Calculated properties

We ran optB86b-vdW on a WSe2/MoSe2/WSe2 trilayer with AbA CaC AbA stacking (site letters run upward, cations lowercase and anions uppercase, layers constrained to equal in-plane lattice constants) (remark: not checked against measurements) and found that its Ev vs. top-surface vacuum level is -5.187 eV and its EC − E_vac,top is -4.086 eV.

When an AbA BcB-stacked MoS2 bilayer at 0° twist (biaxial strain of -1%, stacking sequence read from the bottom up, capital letters denote anions) is calculated with optB86b-vdW (remark: not checked against measurements), the Ev vs. top-surface vacuum level is -5.787 eV and the EC − E_vac,top is -4.424 eV.

We ran HSE06 on r2SCAN+rVV10 geometries on a CuInP2S6-type monolayer of CuInP2S6 (at -4% biaxial strain, relaxed from a polar start, dipole pointing up) (remark: not checked against measurements) and found that its zone-center VBM energy with the top-side vacuum level set to zero is -6.211 eV and its conduction band minimum at Γ relative to the top vacuum level is -3.179 eV.

We ran rev-vdW-DF2 with spin-orbit coupling on a 5-layer stack of WS2 in AbA CaC BcB CbC BcB stacking (stacking notation starts at the bottom, capitals mark anions) (remark: not checked against measurements) and found that its zone-center VBM energy with the top-side vacuum level set to zero is -5.324 eV, its contribution of layer 1 from the bottom to the valence band maximum is 16 %, its contribution of layer 2 from the bottom to the valence band maximum is 42 %, its contribution of layer 3 from the bottom to the valence band maximum is 29 %, its contribution of layer 4 from the bottom to the valence band maximum is 11 % and its contribution of layer 5 from the bottom to the valence band maximum is 2 %.

When a 4-layer stack of H-MoTe2 in AbA CaC AbA BcB stacking (stacking notation starts at the bottom, capitals mark anions) is calculated with rev-vdW-DF2 with spin-orbit coupling (remark: not checked against measurements), the valence band maximum at the K point with respect to the top-surface vacuum level is -4.956 eV, the contribution of layer 1 from the bottom to the valence band maximum is 0.00 %, the contribution of layer 2 from the bottom to the valence band maximum is 0.00 %, the contribution of layer 3 from the bottom to the valence band maximum is 2 %, the contribution of layer 4 from the bottom to the valence band maximum is 98 % and the vacuum-aligned CBM at fractional position 0.60 along Γ→K (top-side vacuum reference) is -4.207 eV.

We ran rev-vdW-DF2 with spin-orbit coupling on an antiparallel bilayer of WSe2 in AbA CbC stacking (stacking notation starts at the bottom, capitals mark anions) (remark: not checked against measurements) and found that its valence band maximum at the K point with respect to the top-surface vacuum level is -5.086 eV, its contribution of layer 1 from the bottom to the valence band maximum is 50 %, its contribution of layer 2 from the bottom to the valence band maximum is 50 %, its vacuum-aligned CBM at fractional position 0.56 along Γ→K (top-side vacuum reference) is -3.903 eV, its layer 1 contribution to the CBM (layers counted from the bottom) is 50 % and its layer 2 contribution to the CBM (layers counted from the bottom) is 50 %.

We ran HSE06 on r2SCAN+rVV10 geometries on an anti-aligned SnS2-on-GaSe bilayer in the AbbA BaC registry (site letters run upward, cations lowercase and anions uppercase, layers constrained to equal in-plane lattice constants) (remark: not checked against measurements) and found that its E_VBM relative to the top-surface vacuum level, at k = Γ + 0.24(K − Γ) is -6.361 eV, its contribution of layer 1 from the bottom to the valence band maximum is 94 %, its contribution of layer 2 from the bottom to the valence band maximum is 6 %, its energy of the conduction band bottom at M with the top-side vacuum level set to zero is -5.046 eV, its layer 1 contribution to the CBM (layers counted from the bottom) is 2 % and its layer 2 contribution to the CBM (layers counted from the bottom) is 98 %.

When a parallel bilayer of PtSe2 on SnS2 in AbC AbC stacking (sites lettered from the bottom, anions in capitals, strained to a common lattice) is calculated with rev-vdW-DF2 with spin-orbit coupling (remark: not checked against measurements), the E_VBM relative to the top-surface vacuum level, at k = Γ + 0.31(K − Γ) is -5.632 eV, the contribution of layer 1 from the bottom to the valence band maximum is 13 %, the contribution of layer 2 from the bottom to the valence band maximum is 87 %, the energy of the conduction band bottom at M with the top-side vacuum level set to zero is -5.439 eV, the layer 1 contribution to the CBM (layers counted from the bottom) is 91 % and the layer 2 contribution to the CBM (layers counted from the bottom) is 9 %.

We ran HSE06 on r2SCAN+rVV10 geometries on a 5-layer stack of InSe in AbbA BccB CaaC AbbA BccB stacking (sites lettered from the bottom, anions in capitals) (remark: not checked against measurements) and found that its VBM energy at 0.09 of the Γ→M path referenced to the vacuum level above is -5.874 eV, its contribution of layer 1 from the bottom to the valence band maximum is 10 %, its contribution of layer 2 from the bottom to the valence band maximum is 25 %, its contribution of layer 3 from the bottom to the valence band maximum is 32 %, its contribution of layer 4 from the bottom to the valence band maximum is 24 % and its contribution of layer 5 from the bottom to the valence band maximum is 9 %.

When a 5-layer stack of BN in Ab Bc Ca Bc Ca stacking (sites lettered from the bottom, anions in capitals) is calculated with rev-vdW-DF2 with spin-orbit coupling (remark: not checked against measurements), the valence band maximum at the K point with respect to the top-surface vacuum level is -5.763 eV, the contribution of layer 1 from the bottom to the valence band maximum is 100 %, the contribution of layer 2 from the bottom to the valence band maximum is 0.00 %, the contribution of layer 3 from the bottom to the valence band maximum is 0.00 %, the contribution of layer 4 from the bottom to the valence band maximum is 0.00 % and the contribution of layer 5 from the bottom to the valence band maximum is 0.00 %.

When 6L MoSe2 (AbA/BcB/AbA/BcB/AbA/BcB) (stacking notation starts at the bottom, capitals mark anions) is calculated with optB86b-vdW (remark: not checked against measurements), the Ev vs. top-surface vacuum level is -5.204 eV and the EC − E_vac,top is -4.289 eV.

When monolayer ZrSe2 on a polar monolayer of α-In2Se3-type Ga2Se3 (1×1 on 1×1 cells, the polar layer strained to fit, the polar layer's dipole away from ZrSe2, which lies on its sixfold side) is calculated with optB86b-vdW (remark: not checked against measurements), the Ev vs. top-surface vacuum level is -5.719 eV and the EC − E_vac,top is -5.353 eV.